{"compound": "(11-2)-oriented La2Si3O9 surface", "space_group": "C2/m", "system": "terminated by O over O and 2 O, from the bulk band edges", "method": "r2SCAN", "ionization energy [eV]": 7.23}
{"compound": "(001)-oriented Ni3Mg2O8 surface", "space_group": "C2/m", "system": "terminated by O over O and 2 Ni, from the bulk band edges", "method": "HSE06", "ionization energy [eV]": 8.41}
{"compound": "(100)-oriented pyrite-type GeN2 surface", "system": "terminated by N over Ge, from the bulk band edges", "method": "HSE06", "ionization energy [eV]": 6.11}
{"compound": "ZrSe3", "space_group": "Cmcm", "system": "(110) surface, ending in Se over Zr, from the bulk band edges", "method": "r2SCAN+rVV10", "ionization energy [eV]": 5.22}
{"compound": "(111)-oriented monoclinic ruthenium tetraphosphide surface", "system": "terminated by P over 2 P, P and 2 Ru, from the bulk band edges", "method": "r2SCAN", "ionization energy [eV]": 5.31}
{"compound": "CuPt2S4", "space_group": "P2/m", "system": "(010) surface, ending in Pt over 2 S, from the bulk band edges", "method": "HSE06", "ionization energy [eV]": 5.61}
{"compound": "(100)-oriented ZnRb2H4 surface", "space_group": "Pnma", "system": "terminated by Rb over H, from the bulk band edges", "method": "r2SCAN", "ionization energy [eV]": 4.42}
{"compound": "(100)-oriented AlBa3O4F surface", "space_group": "Pnma", "system": "terminated by O (out of OF) over F (out of OF), 2 Ba, Al, 2 O, Ba, O, O, Ba, 2 O, Al, 2 Ba, OF, OF and 2 Ba, from the bulk band edges", "method": "HSE06", "ionization energy [eV]": 5.40}
{"compound": "(010)-oriented Ba2GeS4 surface", "space_group": "Pnma", "system": "terminated by S over Ba2GeS2, from the bulk band edges", "method": "r2SCAN+rVV10", "ionization energy [eV]": 5.93}
{"compound": "(10-12)-oriented Ag2SrTe2 surface", "space_group": "P-3m1", "system": "terminated by Te over Ag, from the bulk band edges", "method": "r2SCAN+rVV10", "ionization energy [eV]": 4.76}
{"compound": "(101)-oriented AgBaSF surface", "space_group": "P4/nmm", "system": "terminated by Ba over AgF, from the bulk band edges", "method": "HSE06", "ionization energy [eV]": 3.46}
{"compound": "(111)-oriented CoSr2SbO6 surface", "space_group": "C2/m", "system": "terminated by 2 O over O, from the bulk band edges", "method": "HSE06", "ionization energy [eV]": 7.27}
{"compound": "(10-2)-oriented BiLa3O3 surface", "space_group": "C2/m", "system": "terminated by 2 O over O, from the bulk band edges", "method": "HSE06", "ionization energy [eV]": 3.06}
{"compound": "(011)-oriented K2CdSbS4H surface", "space_group": "P-1", "system": "terminated by SH over K, from the bulk band edges", "method": "HSE06", "ionization energy [eV]": 5.46}
{"compound": "AgZnGaSe3", "space_group": "Cm", "system": "(010) surface, ending in AgZnGaSe3 over AgZnGaSe3, from the bulk band edges", "method": "r2SCAN+rVV10", "ionization energy [eV]": 5.29}
{"compound": "CaCuP2O7", "space_group": "P21/c", "system": "(001) surface, ending in O over Ca, from the bulk band edges", "method": "r2SCAN", "ionization energy [eV]": 6.77}
{"compound": "(10-11)-oriented β-silver bismuth selenide surface", "system": "terminated by a half layer of Ag over Se, from the bulk band edges", "method": "HSE06", "ionization energy [eV]": 5.27}
{"compound": "BaMg2Ti2O7", "space_group": "Imm2", "system": "(010) surface, ending in BaO over TiO2, from the bulk band edges", "method": "r2SCAN", "ionization energy [eV]": 3.38}
{"compound": "(011)-oriented ZnAg2SiO4 surface", "space_group": "Pc", "system": "terminated by a half layer of Ag over ZnO, from the bulk band edges", "method": "r2SCAN", "ionization energy [eV]": 6.37}
{"compound": "(100)-oriented Ag5SiO4 surface", "space_group": "Pnnm", "system": "terminated by 2 Ag over Ag2O, from the bulk band edges", "method": "HSE06", "ionization energy [eV]": 5.95}
{"compound": "C22H18CuN10O14S4", "space_group": "P-1", "system": "(001) surface, ending in O (out of OH) over H, N, O (out of ON), O, half a plane of C, C, N (out of NH), half a plane of C, O, CO, ONH, CO (out of COH) and C, from the bulk band edges", "method": "HSE06", "ionization energy [eV]": 7.39}
{"compound": "InGaN2", "space_group": "Pmc21", "system": "(100) surface, ending in InN over GaN, from the bulk band edges", "method": "r2SCAN", "ionization energy [eV]": 4.98}
{"compound": "(110)-oriented GaZn2AgSe4 surface", "space_group": "I-42m", "system": "terminated by Se over 2 Zn, from the bulk band edges", "method": "HSE06", "ionization energy [eV]": 6.28}
{"compound": "AgBO2", "space_group": "Cc", "system": "(010) surface, ending in Ag over O, from the bulk band edges", "method": "HSE06", "ionization energy [eV]": 5.57}
{"compound": "FeMo2S4", "space_group": "C2/c", "system": "(20-1) surface, ending in half a plane of S over half a plane of S, Fe, Fe, Mo, Mo, 2 S, half a plane of S, 2 S, 2 S, Mo, Mo, Fe, Fe, Mo, Mo, 2 S, 2 S and 2 S, from the bulk band edges", "method": "HSE06", "ionization energy [eV]": 5.05}
{"compound": "(11-20)-oriented BaTa2O11P2 surface", "space_group": "R-3m", "system": "terminated by a half layer of O over BaTa2O5P2, from the bulk band edges", "method": "HSE06", "ionization energy [eV]": 7.61}
{"compound": "Be2Sn2As3P", "space_group": "C2", "system": "(001) surface, ending in half a plane of P over Be, from the bulk band edges", "method": "r2SCAN", "ionization energy [eV]": 4.89}
{"compound": "silver(III) oxide (Ag2O3)", "space_group": "Fdd2", "system": "(111) surface, terminated by O over Ag, from the bulk band edges", "method": "HSE06", "ionization energy [eV]": 7.54}
{"compound": "Pb2Ti4O9F2", "space_group": "C2/m", "system": "(10-1) surface, ending in Pb over O, from the bulk band edges", "method": "r2SCAN", "ionization energy [eV]": 5.99}
{"compound": "Ruddlesden–Popper Sr3Ti2O7", "space_group": "I4/mmm", "system": "(101) surface, ending in half a plane of Sr over O, Sr and O, from the bulk band edges", "method": "HSE06", "ionization energy [eV]": 4.98}
{"compound": "(101)-oriented V4BaO9 surface", "space_group": "P2/c", "system": "terminated by a half layer of BaO5 over 2 O, from the bulk band edges", "method": "r2SCAN+U", "ionization energy [eV]": 5.57}
{"compound": "(110)-oriented beta-chromium arsenate surface", "system": "terminated by O (out of 3 O) over 2 O (out of 3 O) and O, from the bulk band edges", "method": "HSE06", "ionization energy [eV]": 8.54}